Computed values

- Cr$_7$Ge in Pm$\bar{3}$, no. 200, +0.5% (001) biaxial strain: PET-OMat-S (machine-learned potential) strain energy E$_s$ 0.709 meV per atom, average in-plane normal stress (+ tensile, − compressive) 1.970 GPa
- SnAuAg$_4$ in C2, no. 5, -2.4% strain applied along the [001] axis: GGA-PBEsol (remark: doubtful) strain energy E$_s$ 3.142 meV per atom
- AlP in P4$_2$/mnm, no. 136, +3% strain applied along the [001] axis: GGA-PBEsol strain energy E$_s$ 6.957 meV per atom, uniaxial tensile stress (negative in compression) 3.471 GPa
- In$_2$CaO$_4$ in Fd$\bar{3}$m, no. 227, -1.2% (001) biaxial strain: r²SCAN strain energy E$_s$ 1.469 meV per atom, average in-plane normal stress (+ tensile, − compressive) -1.393 GPa
- GaAl2P3 in I-4m2, +2.4% uniaxial strain along [001], other dimensions held: GFN1-xTB (tight binding) strain energy E$_s$ 3.936 meV per atom, uniaxial tensile stress (negative in compression) 2.399 GPa
- GeBiTe$_3$ in R$\bar{3}$, no. 148, +4.5% strain along [1$\bar{1}$00], no Poisson relaxation: r2SCAN+D3(BJ) strain energy E$_s$ 12.09 meV per atom, uniaxial tensile stress (negative in compression) 2.442 GPa
- SnLa$_2$BaO$_6$ in R3, no. 146, -1.5% strain applied along the [0001] axis: GGA-PBEsol strain energy E$_s$ 0.767 meV per atom, uniaxial tensile stress (negative in compression) -0.984 GPa
- ZnBe$_2$MgS$_4$ in P$\bar{4}$2m, no. 111, +2% (001) biaxial strain: DFT-LDA strain energy E$_s$ 4.410 meV per atom, average in-plane normal stress (+ tensile, − compressive) 2.101 GPa
- β-cristobalite SiO$_2$ in I$\bar{4}$2d, no. 122, -0.8% (001) biaxial strain: BEEF-vdW strain energy E$_s$ 0.513 meV per atom, average in-plane normal stress (+ tensile, − compressive) -0.330 GPa
- Ti$_2$Lu$_2$O$_7$ in C2/m, no. 12, -3% strain applied along the [001] axis: GGA-PBEsol strain energy E$_s$ 4.834 meV per atom, uniaxial tensile stress (negative in compression) -3.584 GPa
- CuNiZrSi$_2$ in I$\bar{4}$m2, no. 119, -2.4% strain applied along the [100] axis: SevenNet-l3i5 (machine-learned potential) strain energy E$_s$ 2.904 meV per atom, uniaxial tensile stress (negative in compression) -2.650 GPa
- orthorhombic BeSiN2 in Pna21, -0.8% biaxial strain in the (001) plane: PET-OMat-S (machine-learned potential) strain energy E$_s$ 2.039 meV per atom, average in-plane normal stress (+ tensile, − compressive) -4.865 GPa